Computed values

compound & symmetry & system & method & remark & result \\
\hline
Ti2TaNi2Al5 intermetallic & P4/mbm & (101) surface plane, 5.3 Å film & PET-OMat-S (machine-learned potential) & - & γ_surf 1.88 J m⁻² \\
strontium zinc indium germanide (Sr2Zn3InGe4) & P-4m2 & - & r2SCAN & - & lattice constant a 4.494 Å; length of lattice vector c 10.68 Å \\
titanium niobium aluminum nitride (TiNbAlN) & P-6m2 & neutral Al monovacancy (next to 6 Al and 6 Nb), 32-atom cell, from the pure elements & r2SCAN & - & formation energy 3.09 eV \\
FePtMn2Ni4 intermetallic & Amm2 & - & PBEsol & - & theoretical band gap 0.00 eV \\
CuZnTe2 & P3m1 & (11-20) surface, 4.1 Å film & PBEsol & - & DOS within ~0.2 eV of EF 0.480 states/eV per atom \\
AuAg5Zn6 intermetallic & Cmmm & (010) surface plane, 6.6 Å film & vdW-DF2 & - & E_vac − EF 4.82 eV \\
Y3Ir & Pnma & (100) surface, 10.7 Å film & TM & doubtful: it includes the strain energy of another functional's geometry & γ_surf 1.49 J m⁻² \\
FeRb2Se2O6 & R-3m & In substituting for Fe, 1 in 4 & r2SCAN & - & lattice constant a 5.645 Å; length of lattice vector c 19.48 Å; average of the 6 shortest interatomic distances from the doping site 2.196 Å; relative change in mean atomic volume 1.639 % \\
CaNiGa6 intermetallic & P4/mmm & Al substituting for Ga (9-fold site), 1 in 24 & r2SCAN+SOC & doubtful: it includes the strain energy of another functional's geometry & energy of substitution -0.17 eV \\
CaCuAs & P-62m & (10-10) surface, 17.5 Å film & LDA & doubtful & E_vac − EF 2.50 eV \\
MgZn2O3 & Pm & Al substituting for Zn (site 4 of 4), 1 in 16 & r2SCAN & - & energy of substitution -2.74 eV \\
1T-TiSe2 & - & - & rev-vdW-DF2 & - & DOS within ~0.4 eV of EF 0.348 states/eV per atom \\